First-principles data

We ran DFT-HSE06 on La2NiTiO6 (space group R-3) (remark: not the ground state) and found that its calculated bandgap energy is 4.25 eV.